ordered Sn0.5Ge0.5Se (No. 11) was studied in GW (G0W0@r2SCAN), where its calculated bandgap equals 1.37 eV.
Within HSE06, calcium indium sulfide (CaIn2S4) (No. 74) is found to have a calculated bandgap of 1.43 eV. In the lab, CaIn2S4 (Fd-3m) shows a band gap of 1.98 eV.
VWOs (No. 164) was studied in r2SCAN, where its calculated bandgap equals 0.00 eV.
Ni6SeO8 (No. 225) was studied in r2SCAN+U, where its calculated bandgap equals 1.79 eV.
Within HSE06, tribarium tungstate (Ba3WO6) (No. 148) is found to have a calculated bandgap of 4.31 eV.
Ba3CdOs2O9 (P-3m1) was studied in TASK, where its calculated bandgap equals 1.69 eV.
Within HSE06, PbSnTe2 (Pmc21) is found to have a calculated bandgap of 0.62 eV.
manganese sesquioxide (Mn2O3) (No. 148) was studied in r2SCAN+U+rVV10, where its calculated bandgap equals 1.38 eV. Experimentally, Mn2O3 (ζ, perovskite, P-1) has a band gap of 0.45 eV (direct).